First-principles data

Within r2SCAN, a Ga atom (bonded to 6 O; 2.60 Å from the defect) at interstitial H (charge +1; as a hydroxyl; nearest metals In at 2.6 Å, Ga at 2.6 Å, Ga at 2.7 Å, In at 2.9 Å and In at 2.9 Å) in amorphous In-Ga oxide (In:Ga = 3:1) (remark: such values missed their lab check; a learned potential made the glass) is found to have a ⁷¹Ga C_Q of 14.5 MHz and an asymmetry parameter of the nuclear quadrupole interaction of 0.52. Within r2SCAN, a Ga atom (bonded to 5 O at 1.86 to 2.02 Å) (the highest in coupling of 3 such) in amorphous In-Ga mixed oxide with a molar In-to-Ga ratio of 1:5 (quenched structure 7, no defects) (remark: such values missed their lab check; a learned potential made the glass) is found to have a ⁷¹Ga C_Q of 13.5 MHz and an asymmetry parameter of the nuclear quadrupole interaction of 0.39. A Ga atom (bonded to 4 O; 3.55 Å from the defect) at an O vacancy holding two H (charge +2; as one H on metal and a hydroxyl; the missing O was bonded to 3 Ga; nearest metals Ga at 1.7 Å, Ga at 2.1 Å, Ga at 2.9 Å, Ga at 3.3 Å and Ga at 3.4 Å) in amorphous Ga2O3 was studied in HSE06 on r2SCAN geometries (remark: such values missed their lab check; a learned potential made the glass), where its ⁷¹Ga C_Q equals -14.8 MHz. Within HSE06 on r2SCAN geometries, a Ga atom (with a share of the trapped electrons; neighbours O at 1.85, 1.90 and 1.96 Å; nearest metal In at 2.70 Å; 1.51 Å from the defect) at an O vacancy (charge 0; the missing O was bonded to 1 In and 2 Ga; nearest metals Ga at 1.5 Å, In at 1.9 Å, Ga at 2.4 Å, In at 3.2 Å and Ga at 3.6 Å) in amorphous In-Ga oxide (In:Ga = 1:2) (remark: such values missed their lab check; a learned potential made the glass; the sign means little, as η is near 1) is found to have a ⁷¹Ga C_Q of 15.8 MHz and an asymmetry parameter of the nuclear quadrupole interaction of 0.96. A Ga atom (bonded to 5 O at 1.89 to 1.98 Å) in amorphous Ga-Zn mixed oxide with a molar Ga-to-Zn ratio of 2:1 (quenched structure 3, no defects) was studied in r2SCAN (remark: such values missed their lab check; a learned potential made the glass; the sign means little, as η is near 1), where its ⁷¹Ga C_Q equals 7.2 MHz and its asymmetry parameter of the nuclear quadrupole interaction equals 0.95. Within r2SCAN, a Ga atom (bonded to 4 O; 3.69 Å from the defect) at an O vacancy holding one H (charge -1; as H on metal; the missing O was bonded to 2 Ga and 1 Zn; nearest metals Ga at 1.9 Å, Zn at 2.1 Å, Ga at 2.6 Å, Zn at 3.0 Å and Zn at 3.1 Å) in amorphous Ga-Zn mixed oxide with a molar Ga-to-Zn ratio of 1:1 (remark: such values missed their lab check; a learned potential made the glass; metals trap two of the electrons) is found to have a ⁷¹Ga C_Q of -15.6 MHz and an asymmetry parameter of the nuclear quadrupole interaction of 0.52. Within LAK on r2SCAN geometries, a Ga atom (with a share of the trapped electrons; neighbours O at 1.84, 1.92 and 1.93 Å; nearest metal In at 2.75 Å; 1.98 Å from the defect) at an O vacancy (charge 0; the missing O was bonded to 1 In, 1 Ga and 1 Zn; nearest metals In at 1.8 Å, Ga at 2.0 Å, Zn at 2.2 Å, In at 3.3 Å and In at 3.5 Å) in amorphous In-Ga-Zn oxide (In:Ga:Zn = 2:3:1) (remark: such values missed their lab check; a learned potential made the glass; includes a lasting rearrangement of the glass; the sign means little, as η is near 1) is found to have a ⁷¹Ga C_Q of -16.6 MHz and an asymmetry parameter of the nuclear quadrupole interaction of 0.90. A Ga atom (bonded to 4 O; 3.98 Å from the defect) at an O vacancy (charge +2; the missing O was bonded to 1 In and 3 Zn; nearest metals Zn at 1.8 Å, Zn at 2.0 Å, Zn at 2.2 Å, In at 2.4 Å and Ga at 3.5 Å) in non-crystalline In–Ga–Zn oxide with [In]:[Ga]:[Zn] = 1:1:4 was studied in r2SCAN (remark: such values missed their lab check; a learned potential made the glass), where its ⁷¹Ga C_Q equals -12.1 MHz and its asymmetry parameter of the nuclear quadrupole interaction equals 0.72. Within HSE06 on r2SCAN geometries, a Ga atom (bonded to 4 O; 3.01 Å from the defect) at an O vacancy with one H 2.5 Å away (charge -1; as H on metal; the missing O was bonded to 4 In; the metals nearest to the vacant site are In at 1.9 Å, In at 2.0 Å, In at 2.5 Å, In at 2.7 Å and Ga at 3.6 Å) in a-InGaZnO4 (low density, 5.53 g/cc) (remark: such values missed their lab check; a learned potential made the glass; metals trap two of the electrons, and in HSE06 such forms are almost never as stable as charge +1; includes a lasting rearrangement of the glass) is found to have a ⁷¹Ga C_Q of 12.1 MHz. A Ga atom (bonded to 5 O; 3.64 Å from the defect) at interstitial H (charge -1; as H on metal; nearest metals Zn at 1.6 Å, In at 1.9 Å, Ga at 3.4 Å, Zn at 3.5 Å and Zn at 3.5 Å) in amorphous In-Ga-Zn oxide (In:Ga:Zn = 2:1:2) was studied in LAK on r2SCAN geometries (remark: such values missed their lab check; a learned potential made the glass; usually not the lowest form at this charge), where its ⁷¹Ga C_Q equals -23.7 MHz. Within LAK on r2SCAN geometries, a Ga atom (bonded to 5 O; to 4 O without the defect; 3.66 Å from the defect) at an O vacancy (charge 0; the missing O was bonded to 1 Ga and 2 Zn; nearest metals Zn at 1.3 Å, Ga at 1.6 Å, Zn at 1.7 Å, Zn at 3.4 Å and Ga at 3.5 Å) in amorphous Ga-Zn mixed oxide with a molar Ga-to-Zn ratio of 1:2 (remark: such values missed their lab check; a learned potential made the glass) is found to have a ⁷¹Ga C_Q of 15.8 MHz. Within HSE06 on r2SCAN geometries, a Ga atom (bonded to 5 O; 3.98 Å from the defect) at an O vacancy (charge +2; the missing O was bonded to 2 Ga and 1 Zn; nearest metals Zn at 2.2 Å, Ga at 2.4 Å, Ga at 2.9 Å, Zn at 3.3 Å and Ga at 3.3 Å) in amorphous Ga-Zn oxide (Ga:Zn = 5:1) (remark: such values missed their lab check; a learned potential made the glass; includes a lasting rearrangement of the glass) is found to have a ⁷¹Ga C_Q of 7.6 MHz. Within r2SCAN, a Ga atom (bonded to 5 O at 1.87 to 2.11 Å) in amorphous In-Ga mixed oxide with a molar In-to-Ga ratio of 1:1 (quenched structure 7, no defects) (remark: such values missed their lab check; a learned potential made the glass) is found to have a ⁷¹Ga C_Q of -28.0 MHz and an asymmetry parameter of the nuclear quadrupole interaction of 0.46. A Ga atom (bonded to 4 O at 1.82 to 1.91 Å) in amorphous In-Ga oxide (In:Ga = 2:1) (defect-free, quenched sample 8) was studied in r2SCAN (remark: such values missed their lab check; a learned potential made the glass), where its ⁷¹Ga C_Q equals 17.3 MHz and its asymmetry parameter of the nuclear quadrupole interaction equals 0.82. A Ga atom (bonded to 4 O at 1.80 to 1.88 Å) in non-crystalline In–Ga–Zn oxide with [In]:[Ga]:[Zn] = 4:1:1 (quenched structure 5, no defects) was studied in r2SCAN (remark: such values missed their lab check; a learned potential made the glass), where its ⁷¹Ga C_Q equals -18.0 MHz and its asymmetry parameter of the nuclear quadrupole interaction equals 0.64. A Ga atom (bonded to 4 O; 2.47 Å from the defect) at interstitial H (charge -1; as H on metal; nearest metals Ga at 1.6 Å, Ga at 1.6 Å, Ga at 2.5 Å, Ga at 3.1 Å and Ga at 3.3 Å) in non-crystalline In–Ga–Zn oxide with [In]:[Ga]:[Zn] = 1:4:1 was studied in r2SCAN (remark: such values missed their lab check; a learned potential made the glass; usually not the lowest form at this charge; includes a lasting rearrangement of the glass), where its ⁷¹Ga C_Q equals -14.7 MHz and its asymmetry parameter of the nuclear quadrupole interaction equals 0.23. Within HSE06 on r2SCAN geometries, a Ga atom (bonded to 4 O; 3.58 Å from the defect) at an O vacancy (charge +2; the missing O was bonded to 4 Zn; nearest metals Zn at 2.4 Å, Zn at 2.8 Å, Zn at 3.0 Å, Zn at 3.1 Å and Ga at 3.6 Å) in non-crystalline In–Ga–Zn oxide with [In]:[Ga]:[Zn] = 1:3:6 (remark: such values missed their lab check; a learned potential made the glass; includes a lasting rearrangement of the glass) is found to have a ⁷¹Ga C_Q of 18.4 MHz. A Ga atom (bonded to 4 O at 1.84 to 1.91 Å) in non-crystalline In–Ga–Zn oxide with [In]:[Ga]:[Zn] = 2:1:3 (quenched structure 3, no defects) was studied in HSE06 on r2SCAN geometries (remark: such values missed their lab check; a learned potential made the glass), where its ⁷¹Ga C_Q equals 14.1 MHz. A Ga atom (bonded to 4 O; 3.49 Å from the defect) at an O vacancy (charge +2; the missing O was bonded to 1 In and 2 Ga; nearest metals Ga at 1.9 Å, Ga at 2.1 Å, In at 2.1 Å, In at 3.3 Å and Ga at 3.5 Å) in non-crystalline In–Ga–Zn oxide with [In]:[Ga]:[Zn] = 3:2:1 was studied in HSE06 on r2SCAN geometries (remark: such values missed their lab check; a learned potential made the glass; includes a lasting rearrangement of the glass), where its ⁷¹Ga C_Q equals -30.9 MHz. A Ga atom (bonded to 5 O; 3.99 Å from the defect) at an O vacancy holding one H (charge +1; as H on metal; the missing O was bonded to 2 In and 1 Ga; nearest metals Ga at 1.9 Å, In at 2.3 Å, In at 2.3 Å, Zn at 3.0 Å and In at 3.7 Å) in non-crystalline In–Ga–Zn oxide with [In]:[Ga]:[Zn] = 1:2:1 was studied in LAK on r2SCAN geometries (remark: such values missed their lab check; a learned potential made the glass), where its ⁷¹Ga C_Q equals -18.5 MHz. Within r2SCAN, a Ga atom (bonded to 4 O at 1.82 to 1.89 Å) in non-crystalline In–Ga–Zn oxide with [In]:[Ga]:[Zn] = 3:1:1 (quenched structure 7, no defects) (remark: such values missed their lab check; a learned potential made the glass; the sign means little, as η is near 1) is found to have a ⁷¹Ga C_Q of -13.9 MHz and an asymmetry parameter of the nuclear quadrupole interaction of 0.93. A Ga atom (bonded to 4 O; 3.12 Å from the defect) at interstitial H (charge -1; as H on metal; nearest metals In at 1.8 Å, In at 2.1 Å, In at 2.8 Å, Ga at 3.1 Å and In at 3.2 Å) in amorphous In-Ga-Zn oxide (In:Ga:Zn = 2:1:1) was studied in r2SCAN (remark: such values missed their lab check; a learned potential made the glass; usually not the lowest form at this charge), where its ⁷¹Ga C_Q equals 15.8 MHz and its asymmetry parameter of the nuclear quadrupole interaction equals 0.32. A Ga atom (bonded to 4 O; 1.55 Å from the defect) at an O vacancy (charge 0; the missing O was bonded to 2 In and 1 Ga; nearest metals Ga at 1.5 Å, In at 1.7 Å, In at 2.2 Å, Ga at 3.3 Å and Ga at 3.5 Å) in non-crystalline In–Ga–Zn oxide with [In]:[Ga]:[Zn] = 1:1:2 was studied in LAK on r2SCAN geometries (remark: such values missed their lab check; a learned potential made the glass), where its ⁷¹Ga C_Q equals 6.5 MHz.